compound & space group & system & theory & remark & result \\
\hline
Al1 Cu1 & C2/m, no. 12 & random substitution of copper by nitrogen, Cu-site fraction 12%, overall site fraction 6.0/100 & DFT (PBEsol) & the lattice partly rebuilt itself on relaxing & minimum N–N nearest-neighbor distance 2.63 Å; closest N···Cu contact 1.98 Å; closest N···Al contact 1.84 Å; minimum Cu–Cu nearest-neighbor distance 2.38 Å; closest Cu···Al contact 2.32 Å; minimum Al–Al nearest-neighbor distance 2.51 Å \\
structurally amorphous Ti30W45N25 & - & melt-and-quench method & DFT (PBEsol) & its elements have begun to separate, so it may depend on the cell's size; a learned potential made the glass & shortest N–N nearest-neighbor distance 2.48 Å; smallest distance between nitrogen and titanium atoms 1.87 Å; smallest distance between nitrogen and tungsten atoms 1.92 Å; shortest Ti–Ti nearest-neighbor distance 2.59 Å; smallest distance between titanium and tungsten atoms 2.49 Å; shortest W–W nearest-neighbor distance 2.44 Å \\